Within r2SCAN+rVV10, an atomically thin sheet of GaTe (-2% biaxial strain in its plane) is found to have an electron effective mass m* of 0.28 m0.

Within SCAN, SrAgNiAs2 (I-4m2) (+2% biaxial strain in the (001) plane) is found to have a computed band gap of 0.00 eV.

Sr2CaTi2O7 (I4mm) was studied in MACE-MPA-0+D3(BJ) (machine-learned potential), where its volume per atom equals 12.7 A^3/atom.

TiSiO4 (Cmmm) (+3% uniaxial strain along [001]) was studied in HSE06, where its computed direct gap Eg,dir equals 2.708 eV.

Ge2Sb2Te5 (P1) (P1 order with 50% unlike pairs) was studied in PBEsol0, where its computed band gap equals 1.38 eV. Experimentally, Ge2Sb2Te5 (amorphous) has an optical gap of 0.7 eV (Tauc gap, r = 2, approximate, Tauc plot).

MgGaSe2I (P2/m) was studied in PET-OMat-S+D3(BJ) (machine-learned potential), where its volume per atom equals 27.1 A^3/atom.

Within PET-OMat-S (machine-learned potential), ordered CoGe0.25Si0.75 (R3) is found to have a volume per atom of 11.3 A^3/atom.

CuCd2ZnO4 (Pm) was studied in PBE, where its total magnetic moment per atom equals 0.13 μB per atom.

Within PBE, ordered Mg0.25Zn0.75O (Cm) is found to have an electron effective mass m* of 0.21 m0.

Within PBEsol, Au2In3Bi (R3m) is found to have an E_form of -0.17 eV per atom.

Within PBE+U, K2MnNiF7 (Imma) is found to have an E_form of -2.82 eV per atom.

matlockite-type BaFI (P4/nmm) was studied in LDA (remark: doubtful), where its hole effective mass (harmonic mean over directions) equals 0.811 m0.

Within MACE-MPA-0 (machine-learned potential), TaSbO5 (P2/m) is found to have a wavenumber of the lowest-lying optical phonon at the Brillouin zone centre (negative if imaginary) of -141.6 cm-1.

Within r²SCAN, VFeN2 (P-4m2) (-2% uniaxial strain along [100]) is found to have a total magnetic moment per atom of 0.76 μB per atom.

cristobalite-type BAsO4 was studied in GW (G₀W₀@PBE), where its computed band gap equals 7.17 eV.

Si2GeO6 (C222) (-0.8% biaxial strain in the (001) plane) was studied in PBEsol, where its computed band gap equals 4.59 eV.

Within LDA, ScSb3Se4Te2 (R3m) (-0.5% biaxial strain in the (0001) plane) is found to have a volume per atom of 26.6 A^3/atom.

ordered Mg0.5Cd0.5Se0.25Te0.75 (Amm2) (-1% uniaxial strain along [001]) was studied in PET-MAD-S 1.6 (machine-learned potential), where its volume per atom equals 32.6 A^3/atom.

Within PBE, InGaZnO4 (R3m) is found to have a lattice constant a of 3.354 Å, a c of 26.10 Å, a volumetric mass density of 6.151 g/cm3 and an average distance from each atom to its closest neighbor of 2.008 Å. Experimentally, InGaZnO4 (R-3m) has a density of 6.1 g/cm³ (single crystal, epitaxial film, X-ray reflectivity).

Within LDA, an atomically thin sheet of InGe2SbS5 (+3.6% biaxial strain in its plane) is found to have a computed band gap of 0.59 eV.

YSc2N3 (P-3m1) (-2% uniaxial strain along [0001]) was studied in PBEsol, where its computed band gap equals 0.00 eV.

CdGeS2 (I4/mcm) was studied in rev-vdW-DF2, where its volume per atom equals 25.9 A^3/atom.

ordered AlP0.25Sb0.25As0.5 (I-4) (+1.6% biaxial strain in the (001) plane) was studied in PBEsol, where its energy difference ΔE with respect to the unstrained lattice equals 3.693 meV/atom and its average in-plane stress (σxx + σyy)/2 (tensile > 0) equals 1.560 GPa.

HfSnO4 (Cmmm) was studied in PBE, where its computed band gap equals 2.20 eV.

ordered CdS0.5Se0.5 (R3m) was studied in r²SCAN, where its C33 equals 89.58 GPa, its C44 equals 13.87 GPa, its Poisson's ratio (Hill) equals 0.368, its longitudinal sound speed in the polycrystalline material equals 3.884 km/s, its speed of sound (shear waves, polycrystal) equals 1.775 km/s and its θD from elastic constants equals 198.5 K.

Within HSE06@PBE, an atomically thin sheet of Ge4NH4Cl is found to have a computed band gap of 2.10 eV.

zinc-blende AlP (F-43m) was studied in PBE0, where its computed band gap equals 2.98 eV. Experiment gives it a band gap of 2.5 eV (0 K).

Within MACE-MPA-0 (machine-learned potential), HfWO5 (I4mm) (at 6 GPa) is found to have a volume per atom of 18.9 A^3/atom.

ordered Mg0.375Cd0.25Zn0.375O (P3m1) (+3% uniaxial strain along [1-100]) was studied in PBE+D3, where its hole effective mass (harmonic mean over directions) equals 0.797 m0.

InAl2As3 (P3m1) was studied in SevenNet-l3i5 (machine-learned potential), where its arithmetic mean of the Voigt and Reuss shear moduli equals 28.25 GPa, its VRH-averaged elastic modulus E equals 73.14 GPa, its C11 equals 102.0 GPa, its C12 equals 40.08 GPa, its C13 equals 36.03 GPa and its C33 equals 106.0 GPa.

Within r²SCAN, HfNb2CN2 (P3m1) (+2% biaxial strain in the (11-20) plane) is found to have a volume per atom of 11.5 A^3/atom.

Within PBEsol, ordered W0.75Mo0.25O3 (Pmm2) (-1.6% biaxial strain in the (001) plane) is found to have a lattice constant a of 5.216 Å, a unit-cell edge length b of 10.44 Å, a c of 4.029 Å, a volumetric mass density of 6.355 g/cm3, an average distance from each atom to its closest neighbor of 1.803 Å and a shortest W nearest-neighbour distance of 1.741 Å.